Simulation summary

## CaRh₃Sn₂ (space group P6/mmm, #191)
DFT-r2SCAN results
average volume per atom: 20 A^3/atom

## VCrAl (space group C2/m, #12)
DFT-r2SCAN results
average volume per atom: 14 A^3/atom

## NiVO₄ (space group Cm, #8)
r2SCAN+U results
average volume per atom: 10 A^3/atom

## La₄IrCu (space group P2₁/m, #11)
DFT-r2SCAN results
average volume per atom: 30 A^3/atom